{"compound": "tetragonal BaScPd2", "space_group": "P4/mmm, No. 123", "method": "r2SCAN meta-GGA", "real part ε1 of the complex permittivity for 633 nm light": -6.7, "imaginary dielectric function ε2(633 nm)": 15}
{"compound": "CaPd2SbH", "space_group": "Cmcm", "method": "r2SCAN meta-GGA", "real part ε1 of the complex permittivity for 633 nm light": 2.3, "imaginary dielectric function ε2(633 nm)": 8.5}
{"compound": "hexagonal Tb3Ni13B2", "space_group": "P6/mmm, No. 191", "method": "r2SCAN meta-GGA", "real part ε1 of the complex permittivity for 633 nm light": -5.6, "imaginary dielectric function ε2(633 nm)": 25}
{"compound": "tetragonal HfTaIr6", "space_group": "P4/mmm, No. 123", "method": "r2SCAN meta-GGA", "real part ε1 of the complex permittivity for 633 nm light": 13, "imaginary dielectric function ε2(633 nm)": 20}
{"compound": "tetragonal Ti2MoGe2", "space_group": "P4/mbm, No. 127", "method": "r2SCAN meta-GGA", "real part ε1 of the complex permittivity for 633 nm light": 5.3, "imaginary dielectric function ε2(633 nm)": 19}
{"compound": "monoclinic HoNi2B2", "space_group": "C2/c, No. 15", "method": "r2SCAN meta-GGA", "real part ε1 of the complex permittivity for 633 nm light": -0.92, "imaginary dielectric function ε2(633 nm)": 15}
{"compound": "tetragonal YCu2Al2", "space_group": "I4/mmm, No. 139", "method": "r2SCAN meta-GGA", "real part ε1 of the complex permittivity for 633 nm light": -4.3, "imaginary dielectric function ε2(633 nm)": 11}
{"compound": "trigonal Hf4Al2CN", "space_group": "P-3m1, No. 164", "method": "r2SCAN meta-GGA", "real part ε1 of the complex permittivity for 633 nm light": 4.2, "imaginary dielectric function ε2(633 nm)": 15}
{"compound": "orthorhombic La5IrAg2", "space_group": "Pbam, No. 55", "method": "r2SCAN meta-GGA", "real part ε1 of the complex permittivity for 633 nm light": -8.4, "imaginary dielectric function ε2(633 nm)": 14}
{"compound": "tetragonal AcRuOsSi2", "space_group": "I-4m2, No. 119", "method": "r2SCAN meta-GGA", "real part ε1 of the complex permittivity for 633 nm light": 7.6, "imaginary dielectric function ε2(633 nm)": 13}
{"compound": "CsCl-type PrCd", "method": "r2SCAN meta-GGA", "real part ε1 of the complex permittivity for 633 nm light": -2.6, "imaginary dielectric function ε2(633 nm)": 18}
{"compound": "tetragonal Pd2ZrAl", "space_group": "P4/mmm, No. 123", "method": "r2SCAN meta-GGA", "real part ε1 of the complex permittivity for 633 nm light": -7.7, "imaginary dielectric function ε2(633 nm)": 12}
{"compound": "orthorhombic HfVMo", "space_group": "Imma, No. 74", "method": "r2SCAN meta-GGA", "real part ε1 of the complex permittivity for 633 nm light": 2.1, "imaginary dielectric function ε2(633 nm)": 37}
{"compound": "rhombohedral Y3Ag2Al7", "space_group": "R-3m, No. 166", "method": "r2SCAN meta-GGA", "real part ε1 of the complex permittivity for 633 nm light": 3.0, "imaginary dielectric function ε2(633 nm)": 31}
{"compound": "Cu3Si", "space_group": "Imm2", "method": "r2SCAN meta-GGA", "real part ε1 of the complex permittivity for 633 nm light": -6.4, "imaginary dielectric function ε2(633 nm)": 23}
{"compound": "tetragonal La2CoIrN", "space_group": "P4/mmm, No. 123", "method": "r2SCAN meta-GGA", "real part ε1 of the complex permittivity for 633 nm light": 1.2, "imaginary dielectric function ε2(633 nm)": 24}